When V_O with 2 added F near the a-HfO2/a-In2O3 interface (d_int = 6.5 Å (in a-In2O3, from interface #1)) is calculated with DFT-r2SCAN (remark: one site in one model; the glass itself may hold the carrier; the same calculation in HSE06 missed its lab check), the (+1/0) charge transition level above the VBM of amorphous In2O3 is 0.36 eV.